{"compound": "interstitial H near the interface of Al2O3 on In0.5Ga0.5As(110)", "system": "0.1 Å into the amorphous Al2O3 from interface 2, the lower (110) face of In0.5Ga0.5As against Al2O3, bonded to 1 As at charge +1, bonded to 1 As at charge -1", "method": "DFT-HSE06", "remark": "one site in one model; one charge is only metastable; this method missed its lab check; includes rebonding", "vertical charge transition level above the In0.5Ga0.5As VBM (charge 0 → +1) [eV]": 0.85, "E(q = +1, geometry of q = 0) − E(q = +1, relaxed geometry) [eV]": 0.53, "mass-weighted atomic displacement on charge capture or emission, ΔQ (+1/0) [amu^½ Å]": 10.4}